When the (100) surface of LaPdSn2 [Cmcm] (4.5 Å film) is calculated with HSE, the work function is 3.80 eV.
When the (100) surface of Fe-Co-Pt compound Fe2CoPt [I-4m2, #119] (7.2 Å film) is calculated with r²SCAN, the work function is 4.40 eV.
We ran optB88-vdW on the (101) surface of PtTe (platinum telluride) [P42/mmc, #131] (3.4 Å film) and found that its work function is 5.70 eV.
We ran GGA-PBEsol on the (100) surface of Ta4N5 (tantalum nitride) [I4/m, #87] (10.2 Å film) and found that its work function is 3.18 eV.
When the quaternary Heusler MnRhCoSn(110) surface (8.6 Å film) is calculated with GGA-PBEsol, the work function is 4.61 eV.
When the (100) surface of Mg-Pt-Cu compound Mg4PtCu [I422, #97] (12.8 Å film) is calculated with GGA-PBEsol, the work function is 3.41 eV.
When the (001) surface of Ti2As (titanium arsenide) [Pnma, #62] (4.1 Å film) is calculated with r²SCAN, the work function is 4.04 eV.
When a film with its surfaces parallel to the (100) planes of Nb-Au compound Nb2Au (about 8 Å thick, with W for the outermost Nb) is calculated with HSE, the work function is 4.23 eV.
When a (100) film of LaIrAl3 (about 9 Å thick) is calculated with GGA-PBEsol, the work function is 3.88 eV.
When the (100) surface of Sr-Sc-Sn compound SrScSn [P4/nmm, #129] (7.2 Å film) is calculated with GGA-PBEsol, the work function is 3.24 eV.
We ran GGA-PBEsol on the (110) surface of Ba-Sr-Ca compound Ba3SrCa2 [P4/mmm, #123] (6.6 Å film) and found that its work function is 2.43 eV.
We ran SG4 on the In5Te2Se2S(11-20) surface [R3m, #160] (8.3 Å film) and found that its work function is 4.20 eV.
We ran HSE on the (100) surface of ZrCo4Ge6 (zirconium cobalt germanide) [I-42m, #121] (9.2 Å film) and found that its work function is 4.48 eV.
When the (100) surface of Au-Ga-Sn compound Au8Ga3Sn2 [C2/m, #12] (13.4 Å film) is calculated with GGA-PBEsol, the work function is 4.56 eV.
When a film with its surfaces parallel to the (001) planes of Mg-Pd-Sn compound Mg2Pd4Sn3 (about 9 Å thick ({0001} on the underlying hexagonal axes), with Ga for the outermost Sn) is calculated with optB88-vdW, the work function is 4.80 eV.
When the (001) surface of Ba-Sr-Pd compound BaSr2Pd [Cmcm, #63] (5.2 Å film) is calculated with r²SCAN, the work function is 2.37 eV.